{"formula": "CaAg4Sb2", "sg": "R-3m", "xc": "DFT-r2SCAN", "λ_dip (reflectance) [nm]": 460, "R at the reflectance dip [%]": 46}